ωB97M-V/SMD//B3LYP-D4 gives the first intermediate in the aqueous cleavage of the Hf-N bond of Hf(OH)3-NHHf(OH)3 (a cluster model of the oxidised surface of a nitride of Hf) by HF2⁻ (3 further explicit waters, etchant at 1 mol/L, a path on which the metal first binds the new group; at this point: with the bond whole and a new group other than water on the metal) a Hf–N(leaving group) Wiberg bond index of 0.47, an intrinsic atomic orbital (IAO) charge on the Hf center of 1.74 e, a leaving-nitrogen IAO charge of -0.99 e and a WBI of the newly formed Hf–F bond of 0.63.